First-principles data

Crystal; Symmetry; System; Functional; Remark; Result
3R-LaCuO2; -; -; HSE06 hybrid DFT; -; "lattice thermal conductivity along a at 300 K by the Boltzmann equation in HSE06 14.33 W/(m K); lattice thermal conductivity along b at 300 K by the Boltzmann equation in HSE06 14.33 W/(m K); lattice thermal conductivity along c at 300 K by the Boltzmann equation in HSE06 24.25 W/(m K); free path beyond which half of the heat is carried at 300 K by the Boltzmann equation in HSE06 167.3 nm; mean lattice thermal conductivity with one isotope of each element at 300 K by the Boltzmann equation in HSE06 17.71 W/(m K); share of the heat-carrying phonons' scattering that is by four-phonon collisions at 300 K by the Boltzmann equation in HSE06 12.0 %"
Mg2NiNb2O8; C2/c, #15; -; Boltzmann equation in r2SCAN+U; without scattering by spins; "ratio of the best direction's lattice thermal conductivity to the worst's at 300 K by the Boltzmann equation in r2SCAN+U 1.40; lattice thermal conductivity in its worst direction at 300 K by the Boltzmann equation in r2SCAN+U 5.07 W/(m K); mean lattice thermal conductivity in r2SCAN+U at 300 K 5.88 W/(m K)"
La6Ir3Sn; I4/mcm; -; r2SCAN meta-GGA; -; "shear modulus 17 GPa; Young's modulus 47 GPa"
Gd4Co3Ga16; P4/mmm, #123; -; r2SCAN+DMFT at 600 K with a fixed double counting; with mostly assumed scattering; paramagnet's electronic thermal conductivity at 600 K by DMFT 15.5 W/(m K)
FeCo4Al3; P4/mmm, #123; -; r2SCAN meta-GGA; -; volume 11 Å³/atom
(20-21) Sc3CuAl3Si2 surface; P-62m, #189; -; r2SCAN meta-GGA; -; work function 4.2 eV
Ba6ThO8; Fm-3m, #225; temperature: 300, grain: 20; Boltzmann equation in PBEsol; -; mean width of the phonons, as a share of their frequency, at 300 K by the Boltzmann equation in PBEsol 10.85 %
MgB2C2; Pnnm, #58; -; r2SCAN meta-GGA; -; net moment 0.0 μB/atom
LiCuV2O6; R3; temperature: 300; Boltzmann equation in r2SCAN+U; -; "mean lattice thermal conductivity at 300 K by the Boltzmann equation in r2SCAN+U 3.46 W/(m K); lattice thermal conductivity in its worst direction at 300 K by the Boltzmann equation in r2SCAN+U 2.34 W/(m K); ratio of the best direction's lattice thermal conductivity to the worst's at 300 K by the Boltzmann equation in r2SCAN+U 1.72; mean width of the phonons, as a share of their frequency, at 300 K by the Boltzmann equation in r2SCAN+U 5.00 %; share of the lattice thermal conductivity that is tunnelling between modes at 300 K by the Boltzmann equation in r2SCAN+U 17.00 %"
NaCaMnO4; Pnma; -; r2SCAN+U, Reuss's bound at 300 K; -; Reuss bulk modulus at 300 K by r2SCAN+U 65.0 GPa
(0 6 1) Fe3Al2B2 surface; Cmmm, #65; -; r2SCAN meta-GGA; -; surface energy 2.0 J/m2
gittinsite (CaZrSi2O7); -; -; HSE06 hybrid DFT; -; computed band gap 6.6 eV
Sc2N; R-3m, #166; -; r2SCAN meta-GGA; -; "shear modulus 55 GPa; Young's modulus 142 GPa"
KCaBiCl6; P-31c, #163; -; r2SCAN's bands fitted to HSE06's (with spin-orbit coupling); -; band gap of the bands used, in HSE06 with spin-orbit coupling 4.04 eV
pyrite CuS2; -; gap: HSE06, wavelength: 193, period: 100, width: 30, height: 120; r2SCAN, with independent particles; -; "film's refractive index n at 193 nm 2.61; film's extinction coefficient k at 193 nm 1.26"
Ca4PdO6; R-3c, #167; -; r2SCAN meta-GGA; -; volume 13 Å³/atom
RbLa2Ag3Te8; P4mm; -; r2SCAN+rVV10; -; "shear modulus 13 GPa; Young's modulus 36 GPa"
Ba2U2O7; Imma; (110) surface; r2SCAN meta-GGA; -; surface energy 0.8 J/m2
Cd2InBi5; Cm; -; r2SCAN+rVV10; -; net moment 0.0 μB/atom
Cr5B3; I4/mcm, #140; -; r2SCAN meta-GGA; -; net moment 0.0 μB/atom
Ga2TeSe2; Cc; -; r2SCAN+rVV10; -; net moment 0.0 μB/atom
pyrochlore Dy2V2O7; -; -; HSE06 hybrid DFT; 4f levels left out; computed band gap 2.0 eV
Al5S8; F-43m, #216; -; r2SCAN+rVV10; -; net moment 0.1 μB/atom
LaNbSi; P4/nmm; (001) surface; r2SCAN+rVV10; -; work function 2.5 eV